Computed values

Q: What does DFT (PBEsol) give for ordered Ta0.5Nb0.5N (#174) ((0001)-plane biaxial strain: +3%)?
A: The density of states N(E) averaged over approximately E_F ± 0.4 eV is 0.135 states/eV per atom, the strain energy per atom is 39.58 meV per atom and the average of the two in-plane principal stresses (tension taken as positive) is 18.49 GPa.